{"compound": "NaAgCl2", "space_group": "P3m1", "system": "Mn substituting for Ag (site 2 of 3), 1 in 9", "method": "PBEsol", "remark": "doubtful: the moment doesn't fit the electron count, so bands are partly filled on this k-mesh", "net magnetic moment of the simulation cell (spin only) [μB]": 4.444, "largest atomic spin magnetic moment [μB]": 4.312}
{"compound": "ordered Al₁.₅Ga₀.₅O₃", "space_group": "No. 146", "system": "Mo_Al (site 3 of 3), sublattice concentration 1/12", "method": "LDA", "net magnetic moment of the simulation cell (spin only) [μB]": 3, "largest atomic spin magnetic moment [μB]": 2.806}